Au₄CsSb₁₂(110) slab in Im-3 | r2SCAN meta-GGA | surface formation energy 0.32 J m⁻²
Mn₄SiB₄(121) slab in Immm | r2SCAN meta-GGA | surface formation energy 1.97 J m⁻²
ZnIr2S4 in Fd-3m, (311) surface | r2SCAN meta-GGA (remark: may be polar) | surface formation energy 1.20 J m⁻²
fcc Rh(100) slab | r2SCAN meta-GGA | surface formation energy 2.66 J m⁻²
BiSc₂Se(10-14) slab in R-3m | r2SCAN meta-GGA | surface formation energy 0.45 J m⁻²
Sn₂Zr(111) slab in Fddd | r2SCAN meta-GGA | surface formation energy 0.83 J m⁻²
Ta₂Hf₂Sr₃N₈(11-1) slab in C2/m | r2SCAN meta-GGA | surface formation energy 0.84 J m⁻²
LiScTe2 in R-3m, (10-17) surface | r2SCAN meta-GGA | surface formation energy 0.33 J m⁻²